DFT results

Task: estimate the r²SCAN+SOC result for the (100) surface of LaAg2Zn2 [I4/mmm] (4.3 Å film).
Answer: density of states within about 0.2 eV of the Fermi energy 0.841 states/eV per atom

Task: estimate the r2SCAN meta-GGA result for the (100) surface plane of orthorhombic Pt2GeSn [Pmmn] (film 6.0 angstroms in thickness).
Answer: density of states within about 0.2 eV of the Fermi energy 0.346 states/eV per atom

Q: What does HSE06 hybrid DFT give for VMoNi8 [P4/m]?
A: The E_form is 0.04 eV/atom.

Task: estimate the HSE06 hybrid DFT result for orthorhombic PtNi5Co4 [Amm2] (remark: doubtful: it includes the strain energy of another functional's geometry).
Answer: mixing enthalpy with respect to I4/mmm Co2Pt3 and I4/mmm Co2Ni3 -31.76 meV per atom

Task: estimate the TASK result for a bismuth dopant on a germanium site in cubic ZrSr2GeO6 [Fm-3m] (1 of 4 replaced) (remark: doubtful: the cell's symmetry or starting geometry may have kept it from a lower structure).
Answer: total spin magnetic moment of the cell 0.407 Bohr magnetons and maximum site-projected spin moment 0.112 Bohr magnetons

Q: What does HSE06 hybrid DFT give for a gallium dopant on an aluminum site in trigonal AlAuLu [P31m] (1 of 9 replaced) (remark: doubtful: it includes the strain energy of another functional's geometry)?
A: The substitution energy E_sub is 0.07 eV.

Q: What does MS0 give for a 2D sheet of monoclinic palladium(II) selenite [C2/m] (thickness of 3 layers)?
A: The directional harmonic mean hole mass ⟨1/mh*⟩⁻¹ is 1.789 m₀.

Task: estimate the PBEsol+DMFT result for an aluminum dopant on a germanium site in cubic CoMn2Ge [F-43m] (1 of 8 replaced).
Answer: max. long-lived d moment (PM state) 3.334 Bohr magnetons and maximum short-time (τ = 0) d-shell moment 3.536 Bohr magnetons

Q: What does DFT (PBEsol) give for monoclinic Ag2ThBa2Se5 [C2/m]?
A: The E_form is -1.42 eV/atom.

Task: estimate the r²SCANh result for a silicon dopant on a phosphorus site in trigonal TiP2O6F2 [P-3] (1 of 6 replaced) (remark: doubtful).
Answer: theoretical widest gap in the density of states around EF 3.553 eV, total spin magnetic moment of the cell 0.500 Bohr magnetons and maximum site-projected spin moment 0.049 Bohr magnetons

Task: estimate the r2SCAN meta-GGA result for monoclinic Bi3Sn2Cd2Sb [C2].
Answer: density of states within about 0.4 eV of the Fermi energy 0.092 states/eV per atom and mixing enthalpy with respect to I-42d CdSnBi2 and I-42d CdSnSb2 -0.450 meV per atom

Task: estimate the r²SCAN+SOC result for a lithium dopant on a silver site in tetragonal Cu6Ag [I4/mmm] (1 of 5 replaced).
Answer: density of states within about 0.4 eV of the Fermi energy 0.274 states/eV per atom

Task: estimate the DFT (PBEsol) result for a molybdenum dopant on an iron site (next to 4 Al and 10 Fe) in tetragonal triiron aluminide [P4/mmm] (1 of 24 replaced).
Answer: substitution energy E_sub 0.53 eV

Q: What does r2SCAN meta-GGA give for a neutral Mg vacancy (2-fold site) in Mg7Au2In [I4/mmm] (50-atom cell) (remark: doubtful: a label or description may not fit the structure that was computed)?
A: The density of states within about 0.4 eV of the Fermi energy is 0.367 states/eV per atom.

Task: estimate the r2SCAN meta-GGA result for the (10-11) surface plane of rhombohedral Pd3Pt3Rh [R-3] (film 11.4 angstroms in thickness).
Answer: surface energy γ 2.24 J/m²

Q: What does HSE06 hybrid DFT give for the (11-20) surface of wurtzite MgS [P63mc] (10.1 Å film)?
A: The surface energy γ is 0.59 J/m².

Task: estimate the SevenNet-l3i5 (machine-learned potential) result for the (010) surface plane of monoclinic Au2Rb4O [C2/m] (film 6.5 angstroms in thickness).
Answer: surface energy γ 0.11 J/m²

Task: estimate the r²SCAN+SOC result for an indium dopant on a platinum site in fluorite-type platinum dialuminide (1 of 16 replaced).
Answer: density of states within about 0.4 eV of the Fermi energy 0.360 states/eV per atom

Q: What does DFT-LDA give for a neutral In vacancy in CsInBr2 [C2/c] (32-atom cell, from the pure elements) (remark: doubtful: it includes the strain energy of another functional's geometry)?
A: The E_form is 0.69 eV.

Task: estimate the r2SCAN meta-GGA result for a fluorine dopant on an oxygen site (6-fold site) in hexagonal yttrium(III) oxide [P-3m1] (1 of 18 replaced).
Answer: theoretical widest gap in the density of states around EF 4.307 eV and theoretical energy of the lowest unoccupied state relative to the highest occupied state 0.000 eV
As measured, undoped Y2O3 (Ia-3) has a band gap of 5.6 eV (approximate).

Task: estimate the r2SCAN meta-GGA result for W substituting for Ta in TaNb2Ru5 [Pbam] (1 in 4).
Answer: a 5.405 Å, b 10.47 Å, c lattice constant 4.297 Å, average distance from the dopant site to its 8 nearest neighbors 2.593 Å and change in average atomic volume -0.267 %

Task: estimate the vdW-DF result for rhombohedral InZn2Ba4 [R-3m] (remark: doubtful: it includes the strain energy of another functional's geometry).
Answer: E_form -0.20 eV/atom

Task: estimate the OFR2 result for a neutral barium vacancy in tetragonal Au4Pd2Ba [I4/mmm] (28-atom supercell, elemental reference states) (remark: doubtful: it includes the strain energy of another functional's geometry).
Answer: E_form 4.18 eV

Q: What does HSE06 hybrid DFT give for the (100) surface plane of tetragonal AgZrHf [P4/nmm] (film 7.7 angstroms in thickness)?
A: The theoretical band gap Eg is 0.00 eV.